DFT results

W(110) with 0.9 Cl per nm² on its terrace, etch step *WO2 + *Cl → WO2Cl(g) (the W is an adatom, and takes Cl from the terrace), 1.13 nm² cell / rev-vdW-DF2//r2SCAN+rVV10 (remark: not checked against measurements; a higher saddle may lie on the way) / activation barrier: 0.94 eV / reverse barrier (from the adsorbed products): 0.25 eV
Mo adatom on Ir(100) / transition-state theory on RPBE with r2SCAN+rVV10's prefactor (remark: the same calculation in r2SCAN+rVV10 missed its lab check on barriers) / rate per path of hopping in the easiest direction (25 °C): 2.6e-09 s⁻¹ / rate per path of hopping in the easiest direction (100 °C): 4.6e-05 s⁻¹ / rate per path of hopping in the easiest direction (250 °C): 3.2 s⁻¹ / rate per path of hopping in the easiest direction (400 °C): 1600 s⁻¹